Simulation summary

With LDA on r2SCAN+rVV10 geometries, we obtain for a shorted capacitor of polar (Pca21) Hf0.5Zr0.5O2 (001) between W(110) electrodes (8 cation planes thick, ordered alloy, bcc W strained to fit the film, abrupt single-domain model, polarization counted from cubic fluorite, with Mo in place of all the outermost cations and 1 O added for each outermost cation at its top interface, polarized toward the top interface) (remark: not checked against measurements) a top-interface n-type SBH change from its stoichiometric value of 0.15 eV.
Calculations on (001)-oriented polar orthorhombic Hf₀.₅Zr₀.₅O₂ (space group Pca2_1) between short-circuited (110)-oriented molybdenum electrodes (abrupt single-domain model, ordered alloy of 8 cation layers, bcc Mo coherently strained to the film, cubic fluorite as the polarization reference, full La substitution of the terminal cations and 1/2 O vacancies per terminal cation at the top interface, polarized upward) with r2SCAN+rVV10 (remark: not checked against measurements) yield a top-interface n-type SBH change from its stoichiometric value of -0.01 eV.
Calculations on a wurtzite-phase Al₀.₆₇Sc₀.₃₃N(0001) layer between two molybdenum (110) contacts held at the same potential (8 cation planes thick, ordered alloy with zigzag chains of the rarer cation, bcc Mo strained to fit the film, abrupt single-domain model, with Hf in place of all the outermost cations at its top interface, polarized away from the top interface) with LDA on r2SCAN+rVV10 geometries (remark: not checked against measurements) yield a top-interface n-type SBH change from its stoichiometric value of -0.08 eV.